Calculated properties

At the PBEsol ΔSCF on HSE06 geometries level, an O atom (bonded to 3 Al at 1.81 to 1.95 Å; 2.0 Å from the defect's centre; 3.0 Å into the amorphous Al2O3 from the interface) at an O vacancy (charge +2; 3.7 Å into the amorphous Al2O3 from the interface) in a stack of amorphous Al2O3/amorphous SiO2 heterostructure (remark: atoms' shifts narrowly missed their lab check; one small model of the interface; includes a wider rearrangement of the stack) shows an O 1s chemical shift relative to the same atom in the absence of the defect of 1.32 eV, an initial-state part of the defect-induced O 1s BE shift (same atom, with vs. without the defect) of 1.49 eV and a screening part of the defect-induced O 1s core-level shift (same atom, with vs. without the defect) of -0.17 eV. According to r²SCAN+rVV10, a shorted FeCAP made of (001)-oriented Pca21 ZrO2 and W(110) electrodes (8 cation planes thick, bcc W strained to fit the film, abrupt single-domain model, polarization counted from cubic fluorite, with 1/2 H added for each outermost cation at its top interface, polarized toward the top interface, planes counted from the interface that the polarization points away from) (remark: not checked against measurements) has a mean Bader charge per cation in cation plane 7 of 2.68 e and a mean Bader charge per cation in cation plane 8 of 2.36 e.